- ScMg [R-3m], neutral native Mg interstitial (Mg_i), 32-atom cell, Sc-rich: PET-OMat-S (machine-learned potential) formation energy E_f 1.8 eV
- Ti2TaNbC4 [R3m], neutral Ti-on-Nb antisite, 32-atom cell, from the pure elements: PBEsol formation energy E_f -0.8 eV
- Cu2BaSe2 [I4/mmm], neutral native Se interstitial (Se_i), 25-atom cell, from the pure elements: PBEsol formation energy E_f 1.7 eV
- tsumoite (BiTe), neutral B interstitial (B_i), 36-atom cell, Bi-rich: PBE+D3(BJ) formation energy E_f 3.3 eV
- Cu5Lu [I-4m2], neutral Lu-site vacancy (V_Lu), under -2% of biaxial strain in the (001) plane, 24-atom cell, Cu-rich: PBEsol formation energy E_f 2.5 eV
- Ga3InSe2S2 [P3m1], neutral Ga-on-In antisite (Ga_In), 32-atom cell, from the pure elements: vdW-DF2 (remark: doubtful: it includes the strain energy of another functional's geometry) formation energy E_f -0.6 eV
- Ba2ZrSnO6 [P4/mmm], neutral Zr interstitial, 30-atom cell, from the pure elements: PBEsol (remark: doubtful) formation energy E_f 5.8 eV
- Nb2SSe3 [P3m1], neutral Nb vacancy (next to 3 S and 3 Se), 24-atom cell, from the pure elements: MACE-MPA-0 (machine-learned potential) (remark: doubtful: it includes the strain energy of another functional's geometry) formation energy E_f 4.7 eV